Computed values

Task: estimate the r2SCAN on r2SCAN+rVV10 geometries result for a surface Zr atom (bonded to 6 O, and to O of the adsorbate; 1.6 Å below the adsorbate-free surface's top heavy atom) beside the adsorbed product of the step OH* + MeSO3H → O3SMe* + H2O on ZrO<sub>2</sub>(-111) (monoclinic, hydroxylated, bridging OH at 4.5 nm⁻²) (coverage 0.75 per nm²) (remark: the product may have lower forms).
Answer: Bader charge of Zr (ground state) 2.65 e and Bader charge of Zr (with the core hole, counting its charge) 2.72 e